We ran ωB97M-V/SMD//B3LYP-D4 on water-induced Si–Si bond scission in the SiH2F-SiH3 cluster model of silicon in aqueous solution (3 further explicit waters, in pure water, associative path) (remark: this method missed its lab check; in ωB97M-V/SMD it lies below a neighboring minimum, so is no barrier from that side) and found that its Gibbs activation energy ΔG‡ of TS1 measured from the separate reactants (2 H transfers with formation of the Si-O bond, 25 °C) is 62.6 kJ mol⁻¹.

We ran r2SCAN-D4/SMD//B3LYP-D4 on the aqueous oxidation of the Si-Si bond of Si(OSiH3)2(SiH3)-SiH3 (a cluster model of silicon under its native oxide) by H2O2 (3 further explicit waters, etchant at 1 mol/L, multistep oxidation) (remark: this method missed its lab check; in ωB97M-V/SMD it lies below a neighboring minimum, so is no barrier from that side) and found that its ΔG‡(TS1) vs. separated reactants (Si–O formation + H transfer, 25 °C) is 55.5 kJ mol⁻¹.

We ran LC-ωPBE-D3(BJ)/SMD//B3LYP-D4 on the Si(OH)3-CH3 + H2O2 reaction in water (Si–C bond oxidation, low-k OSG cluster model) (3 further explicit waters, etchant at 1 mol/L, multistep oxidation) (remark: this method missed its lab check; in ωB97M-V/SMD it lies below a neighboring minimum, so is no barrier from that side) and found that its Gibbs activation energy ΔG‡ of TS1 measured from the separate reactants (2 H transfers with formation of the Si-O bond, 25 °C) is 98.5 kJ mol⁻¹.

We ran DLPNO-CCSD(T)/CBS//B3LYP-D4 plus ωB97M-V/SMD solvation on OH⁻ attack on the germanium model cluster GeH(GeH3)2-H in water with cleavage of the Ge–H bond (no further explicit waters, etchant at 1 mol/L, direct path with no adduct) (remark: this method missed its lab check; no saddle was found, so a constrained structure stands in for it; with so few waters the separated reactants lie too high, so the etchant seems too reactive) and found that its G(TS1) − G(separated reactants) for Ge-O formation and Ge-H cleavage at 25 °C is 89.6 kJ mol⁻¹.

When the aqueous cleavage of the Si-H bond of Si(GeH3)F2-H (a cluster model of SiGe) by F⁻ (3 further explicit waters, etchant at 1 mol/L, associative path) is calculated with ωB97M-V/SMD//B3LYP-D4 (remark: this method missed its lab check; no saddle was found, so a constrained structure stands in for it; in ωB97M-V/SMD it lies below a neighboring minimum, so is no barrier from that side), the ΔG_TS1 relative to the sum of the isolated reactants (Si–F bond making, T = 25 °C) is 33.0 kJ mol⁻¹.

We ran PBE0-D3(BJ)/SMD//B3LYP-D4 on F⁻-induced scission of the Si-Cl bond of the halogen-etched Si model cluster Si(SiH3)3-Cl in water (4 further explicit waters, etchant at 1 mol/L, associative path) (remark: this method missed its lab check; no saddle was found, so a constrained structure stands in for it) and found that its ΔG_TS1 relative to the sum of the isolated reactants (Si–F bond making, T = 25 °C) is 32.8 kJ mol⁻¹ and its G(TS2) − G(separated reactants) for the Si–Cl bond-breaking step at 25 °C is 26.1 kJ mol⁻¹.

We ran PBE0-D3(BJ)/SMD//B3LYP-D4 on the aqueous cleavage of the Si-Si bond of SiH2(OH)-SiH2CH3 (a cluster model of carbon-doped silicon) by F⁻ (3 further explicit waters, etchant at 1 mol/L, associative path) (remark: this method missed its lab check; no saddle was found, so a constrained structure stands in for it) and found that its ΔG_TS1 relative to the sum of the isolated reactants (Si–F bond making, T = 25 °C) is 49.7 kJ mol⁻¹.

When the aqueous-phase breaking of the Si-H bond of SiF3-H by the F⁻ ion (3 further explicit waters, etchant at 1 mol/L, associative path) is calculated with PBE0-D3(BJ)/SMD//B3LYP-D4 (remark: this method missed its lab check; no saddle was found, so a constrained structure stands in for it), the ΔG_TS1 relative to the sum of the isolated reactants (Si–F bond making, T = 25 °C) is 32.4 kJ mol⁻¹.

When the aqueous cleavage of the Si-O bond of SiH-O at a corner of the cage Si4O6, whose other corners bear H (a cluster model of hydrogen silsesquioxane) by water (3 further explicit waters, in pure water, associative path) is calculated with ωB97M-V/SMD//B3LYP-D4 (remark: this method missed its lab check; no saddle was found, so a constrained structure stands in for it), the ΔG_TS1 relative to the sum of the isolated reactants (Si–O bond making, T = 25 °C) is 30.3 kJ mol⁻¹.

When the aqueous cleavage of the Si-Si bond of Si(OH)3-SiH3 (a cluster model of silicon) by water (1 further explicit water, in pure water, associative path) is calculated with PBE0-D3(BJ)/SMD//B3LYP-D4 (remark: this method missed its lab check; in ωB97M-V/SMD it lies below a neighboring minimum, so is no barrier from that side), the ΔG_TS1 relative to the sum of the isolated reactants (Si–O bond making, T = 25 °C) is 68.0 kJ mol⁻¹.

When hydrolytic Ge–Ge scission of Ge(SiH3)2(OH)-GeH3, a cluster model for SiGe, in water (3 further explicit waters, in pure water, associative path) is calculated with r2SCAN-D4/SMD//B3LYP-D4 (remark: this method missed its lab check; in ωB97M-V/SMD it lies below a neighboring minimum, so is no barrier from that side), the ΔG‡(TS1) vs. separated reactants (Ge–O formation + H transfer, 25 °C) is 112.7 kJ mol⁻¹, the ΔG‡ for H transfer via TS3 measured from the separated reactants at 25 °C is 122.6 kJ mol⁻¹ and the TS4 Gibbs energy ΔG referenced to the separate reactants at 25 °C (transfer of hydrogen) is 118.7 kJ mol⁻¹.

When F⁻ attack on a Si(OH)F2-OSiH3 cluster representing SiO2 with Si–O bond rupture in aqueous medium (6 further explicit waters, etchant at 1 mol/L, associative path) is calculated with r2SCAN-D4/SMD//B3LYP-D4 (remark: this method missed its lab check; in ωB97M-V/SMD it lies below a neighboring minimum, so is no barrier from that side), the ΔG_TS1 relative to the sum of the isolated reactants (Si–F bond making, T = 25 °C) is 3.4 kJ mol⁻¹, the ΔG‡ for H transfer via TS3 measured from the separated reactants at 25 °C is 13.8 kJ mol⁻¹ and the TS4 Gibbs energy ΔG referenced to the separate reactants at 25 °C (transfer of hydrogen) is 16.1 kJ mol⁻¹.

When the Ge(GeH3)2F-H + CH3CO3H reaction (Ge–H oxidation in water, Ge cluster model) (3 further explicit waters, etchant at 1 mol/L, multistep oxidation) is calculated with PBE0-D3(BJ)/SMD//B3LYP-D4 (remark: this method missed its lab check; no saddle was found, so a constrained structure stands in for it), the ΔG_TS1 relative to the sum of the isolated reactants (Ge–O bond making, T = 25 °C) is 32.3 kJ mol⁻¹.

We ran PBE0-D3(BJ)/SMD//B3LYP-D4 on the reaction of H3O⁺(aq) with the GeO2 model cluster Ge(OH)3-OGe(OH)3 that hydrolyzes the Ge–O bond (3 further explicit waters, etchant at 1 mol/L, associative path) (remark: this method missed its lab check; in ωB97M-V/SMD it lies below a neighboring minimum, so is no barrier from that side; probably too high, as the hydronium must stay beside the bond) and found that its ΔG_TS1 relative to the sum of the isolated reactants (Ge–O bond making, T = 25 °C) is 34.0 kJ mol⁻¹ and its ΔG of TS2 vs. separated reactants (H transfer, 25 °C) is 45.8 kJ mol⁻¹.

When the aqueous cleavage of the Si-C bond of SiF3-CH2SiH3 (a cluster model of SiC or SiCO) by OH⁻ (3 further explicit waters, etchant at 1 mol/L, associative path) is calculated with DLPNO-CCSD(T)/CBS//B3LYP-D4 plus ωB97M-V/SMD solvation (remark: this method missed its lab check; no saddle was found, so a constrained structure stands in for it), the ΔG‡(TS1) vs. separated reactants (Si–O formation + H transfer, 25 °C) is 38.4 kJ mol⁻¹.

When the aqueous cleavage of the Ge-Si bond of Ge(OSiH3)3-SiH3 (a cluster model of SiGe under its native oxide) by F⁻ (3 further explicit waters, etchant at 1 mol/L, associative path) is calculated with LC-ωPBE-D3(BJ)/SMD//B3LYP-D4 (remark: this method missed its lab check; no saddle was found, so a constrained structure stands in for it; in ωB97M-V/SMD it lies below a neighboring minimum, so is no barrier from that side), the ΔG_TS1 relative to the sum of the isolated reactants (Ge–F bond making, T = 25 °C) is 32.0 kJ mol⁻¹.